Q: What does MACE-MPA-0+D3(BJ) (machine-learned potential) give for monoclinic Be2Zn4S2TeSe3 (C2, no. 5)?
A: The ΔH_f is -0.69 eV/atom.

Q: What does WC give for orthorhombic RbMgAuS2 (Cmme, no. 67)?
A: The ΔH_f is -1.03 eV/atom.

Q: What does r2SCAN+rVV10 give for orthorhombic HfTi2GeO8 (Pmmm, no. 47)?
A: The ΔH_f is -3.05 eV/atom.

Q: What does RPA@r2SCAN give for orthorhombic NbCr2C2N (Amm2, no. 38) (remark: doubtful: it includes the strain energy of another functional's geometry)?
A: The ΔH_f is -0.28 eV/atom.